DFT results

compound & case & theory & remark & result \\
\hline
isolated Cu atom on substrate-free 1T-SnS₂ single layer with a cross-layer S vacancy pair on nearest-neighbour top and bottom sites & - & RPBE on r2SCAN+rVV10 geometries & not checked against measurements & ΔE‡ for passage through the sheet, relative to the landing site 0.86 eV \\
MgO(100) (initially clean) + 2.8 HF(ads) per nm² & 1.41 nm² cell & r2SCAN+rVV10 & a rebuilt layer, which a real surface needn't reach & ⟨q_Bader⟩ before modification, surface Mg sites taking up 1 added F 1.74 e; mean net atomic charge (Bader) after modification, surface Mg with 1 added F neighbours 1.75 e; mean d(Mg–O) of intact back bonds, pre-modification, surface Mg receiving 1 added F 2.098 angstrom; mean bond distance from surface Mg carrying 1 added F to its back-bonded O neighbours, intact bonds, after modification 2.099 angstrom \\